First-principles data

formula  symmetry  method  longitudinal speed of sound in a polycrystal [km/s]  transverse speed of sound in a polycrystal [km/s]  elastic Debye temperature [K]
HfZrTi₂C₂N₂  C2/m  GGA-PBEsol  8.019  4.847  719.7